DFT results

SrCuBiSe3 (P21/m) was studied in PET-OMAD-S+D3(BJ) (machine-learned potential), where its volume equals 24 Å^3/atom.
YAg₂CsCl₆ (R3̄) was studied in DFT (PBEsol), where its stiffness matrix element C33 equals 21.44 GPa, its stiffness matrix element C44 equals 3.77 GPa, its Poisson's ratio (Hill) equals 0.347, its polycrystalline longitudinal sound velocity equals 2.470 km s⁻¹, its polycrystalline transverse sound velocity equals 1.196 km s⁻¹ and its Θ_D (elastic) equals 126.2 K.